| formula | system | method | remark | adsorption energy with surface reaction, referenced to the gas-phase molecule (exothermic negative) [eV] |
|---|---|---|---|---|
| acetone adsorbed on dried amorphous SiO2, with strained, exposed Si and 1.4 free OH per nm² | coverage 0.69 per nm², reacted: its O on 1 Si, 1 of its C on 1 O, inserted into a surface bond, and in the surface 1 Si-O bond opened | r²SCAN+rVV10 | this method missed its lab check; one small patch, and a learned potential made the glass; the surface is metastable, as it has a lower form; other products may be lower | -2.28 |
| Sn(NMe2)4 adsorbed on bare Si(100), with buckled dimers (p(2×2)) | coverage 0.85 per nm², reacted: split into SnC6H18N3 (on Si) and C2H6N (on Si), 1 Sn-N bond opened | rev-vdW-DF2//r²SCAN+rVV10 | the same calculation in r2SCAN+rVV10 missed its lab check; other products may be lower | -5.94 |